[HSE06 + transition-state theory with a kT/h prefactor] oxygen vacancy near the a-HfO2/a-In3GaZn2O8 interface, 0.5 Å into the amorphous In3GaZn2O8 from interface 1, total charge +1, reaction: H in the O vacancy → the vacancy + H on a nearby anion (remark: one path at one site in one model; not checked against measurements): common logarithm of the forward rate coefficient in s⁻¹, with zero-point correction, at 125 °C = -4.1, common logarithm of the forward rate coefficient in s⁻¹, with zero-point correction, at 400 °C = 3.1
[RPBE + transition-state theory with a kT/h prefactor] regular Si-O bond near the interface of orthorhombic Hf0.5Zr0.5O2(100) on amorphous SiO2, 0.6 Å into the amorphous SiO2 from interface 1, total charge 0, reaction: Si-O + H2 → Si-H + H-O (remark: one path at one site in one model; may include a change elsewhere in the stack; not checked against measurements): common logarithm of the forward rate coefficient in s⁻¹, with zero-point correction, at 125 °C = -23.3, common logarithm of the forward rate coefficient in s⁻¹, with zero-point correction, at 400 °C = -8.3, log10 of the reverse-reaction rate per second with zero-point vibrational energy correction, 125 °C = 6.4, log10 of the reverse-reaction rate per second with zero-point vibrational energy correction, 400 °C = 9.3
[r²SCAN + transition-state theory with a kT/h prefactor] O vacancy near the interface of SiO2 on Si-strained Si0.75Ge0.25(001), 0.9 Å into the Si0.75Ge0.25 from interface 1, total charge +1, reaction: Si-H-Si → Si-Si + H on a nearby anion (remark: one path at one site in one model; not checked against measurements): common logarithm of the forward rate coefficient in s⁻¹, with zero-point correction, at 125 °C = -9.2, common logarithm of the forward rate coefficient in s⁻¹, with zero-point correction, at 400 °C = 0.1, log10 of the reverse-reaction rate per second with zero-point vibrational energy correction, 125 °C = 3.5, log10 of the reverse-reaction rate per second with zero-point vibrational energy correction, 400 °C = 7.6
[HSE06 + transition-state theory with a kT/h prefactor] a regular O atom near the interface of amorphous Al2O3 on amorphous InGa3Zn2O8, 5.1 Å into the amorphous Al2O3 from interface 2, total charge +1, reaction: O-H → H on another O, sought towards the channel's middle (remark: one path at one site in one model; not checked against measurements): common logarithm of the forward rate coefficient in s⁻¹, with zero-point correction, at 125 °C = 7.9, common logarithm of the forward rate coefficient in s⁻¹, with zero-point correction, at 400 °C = 10.2, log10 of the reverse-reaction rate per second with zero-point vibrational energy correction, 125 °C = -8.4, log10 of the reverse-reaction rate per second with zero-point vibrational energy correction, 400 °C = 0.5
[HISS + transition-state theory with a kT/h prefactor] a Si dangling bond (backed by three Si) near the interface of HfSiO4 on Si(001), 0.6 Å into the Si from interface 1, the upper (001) face of Si against HfSiO4, total charge 0, reaction: Si• + H2 → Si-H + H (remark: one path at one site in one model; the released atom ends up bonded, not free; the same calculation in HSE06 missed its lab check): common logarithm of the forward rate coefficient in s⁻¹, with zero-point correction, at 125 °C = 1.1, common logarithm of the forward rate coefficient in s⁻¹, with zero-point correction, at 400 °C = 6.1
[HISS + transition-state theory with a kT/h prefactor] a Si dangling bond (backed by two Si and one O) near the interface of SiO2 on Si(001), 1.2 Å into the Si from interface 1, total charge 0, reaction: Si-H + H′2 → Si-H′ + HH′ (remark: one path at one site in one model; the same calculation in HSE06 missed its lab check): common logarithm of the forward rate coefficient in s⁻¹, with zero-point correction, at 125 °C = -15.7, common logarithm of the forward rate coefficient in s⁻¹, with zero-point correction, at 400 °C = -3.8, log10 of the reverse-reaction rate per second with zero-point vibrational energy correction, 125 °C = -7.7, log10 of the reverse-reaction rate per second with zero-point vibrational energy correction, 400 °C = 0.9
[r²SCAN+rVV10 + transition-state theory with a kT/h prefactor] a regular Si-N bond near the interface of nitrided SiO2 on 4H-SiC(11-20), 0.8 Å into the 4H-SiC from interface 1, total charge 0, reaction: among the atoms of Si-N + HF, a step that breaks F-H and forms Si-F and N-H (remark: one path at one site in one model; a more direct path may be much lower; not checked against measurements): common logarithm of the forward rate coefficient in s⁻¹, with zero-point correction, at 125 °C = -5.2, common logarithm of the forward rate coefficient in s⁻¹, with zero-point correction, at 400 °C = 2.4, log10 of the reverse-reaction rate per second with zero-point vibrational energy correction, 125 °C = 0.9, log10 of the reverse-reaction rate per second with zero-point vibrational energy correction, 400 °C = 6.0
[LC-ωPBE + transition-state theory with a kT/h prefactor] SiO2 on strained Si0.5Ge0.5(001), lattice-matched in-plane to Si, Si dangling bond (backed by two Si and one Ge, a centre of the Pb family) near the interface, 0.9 Å into the Si0.5Ge0.5 from interface 1, total charge 0, reaction: Si• + H2 → Si-H + H (remark: one path at one site in one model; the released atom ends up bonded, not free; the reactants have a lower arrangement; the same calculation in HSE06 missed its lab check): common logarithm of the forward rate coefficient in s⁻¹, with zero-point correction, at 125 °C = 2.1, common logarithm of the forward rate coefficient in s⁻¹, with zero-point correction, at 400 °C = 6.7